Simulation summary

## scheelite-type SrZnF4
HSE06 hybrid DFT results
calculated E_g: 7.6 eV

## trigonal LaRhTeO6 (P-31c), temperature: 600, carriers: electrons, doping: 19
strained cells' stresses (r2SCAN+rVV10) results
longitudinal modulus C_L as entered in AMSET: 224 GPa